{"compound": "molybdenum platinum selenide (Mo2PtSe6)", "space_group": "C2/m", "method": "vdW-DF2", "calculated band gap [eV]": 0.00}
{"compound": "ordered Hf0.5Zr1.5N(0 1 0)", "space_group": "Amm2", "system": "15.2 Å thin film", "method": "hybrid DFT (HSE06)", "calculated band gap [eV]": 0.00}
{"compound": "LaBaNO(1 0 0)", "space_group": "Pca21", "system": "7.4 Å thin film", "method": "optB88-vdW", "calculated band gap [eV]": 1.07}
{"compound": "barium silver telluride (BaAg2Te2)", "space_group": "Pnma", "system": "(0 1 0) slab, 4.6 Å thin film", "method": "hybrid DFT (HSE06)", "calculated band gap [eV]": 2.23}
{"compound": "zirconium ruthenium antimonide (ZrRuSb)", "space_group": "F-43m", "system": "(1 1 0) slab, 6.6 Å thin film", "method": "HISS", "calculated band gap [eV]": 0.00}
{"compound": "Cd-Sn-Bi compound CdSnBi2", "space_group": "I-42d", "system": "(1 1 0) slab, 7.1 Å thin film", "method": "hybrid DFT (HSE06)", "calculated band gap [eV]": 0.24}
{"compound": "barium lanthanum zinc silicide (BaLaZn2Si2)", "space_group": "P-3m1", "system": "(11-20) slab, 6.4 Å thin film", "method": "DFT (PBEsol)", "calculated band gap [eV]": 0.00}
{"compound": "CaRbBrI2(0 1 0)", "space_group": "P21/m", "system": "4.6 Å thin film", "method": "HISS", "calculated band gap [eV]": 5.43}
{"compound": "Sc-Ru-Ni compound Sc3Ru2Ni", "space_group": "P4/mmm", "method": "vdW-DF3-opt2", "calculated band gap [eV]": 0.00}
{"compound": "hafnium vanadium phosphide (HfV2P)", "space_group": "Cmcm", "system": "(1 0 0) slab, 8.3 Å thin film", "method": "vdW-DF3-opt2", "calculated band gap [eV]": 0.00}
{"compound": "gamma-CuI", "space_group": "F-43m", "method": "WC", "calculated band gap [eV]": 1.12, "observed": "band gap = 2.94 eV (300 K, direct)"}
{"compound": "NbRu3", "space_group": "I4/mmm", "system": "(100) surface, 7.7 Å film", "method": "SOGGA", "calculated band gap [eV]": 0.00, "observed": "bulk NbRu3 (phase not stated): band gap = 0 eV (a metal, no gap)"}